## SnSb<sub>2</sub>S<sub>2</sub>Te<sub>2</sub>, two-dimensional (2D) nanosheet, +0.5% biaxial strain in its plane
HSE06@PBE results
theoretical lowest direct bandgap: 0.617 eV